Computed values

Calculations on the (101) surface of SrPbAs2 [I-42d] with r2SCAN+rVV10 yield a surface energy of 0.3 J m-2.

Calculations on the (001) surface of tetragonal manganese aluminum antimonide Mn6AlSb [P4/mmm] with DFT-r2SCAN yield a surface energy of 1.1 J m-2.